Computed values

## tetragonal Zn5In2S8 (space group I-4m2, tetragonal)
r2SCAN results
m_h* (harmonic average over directions): 0.581 mₑ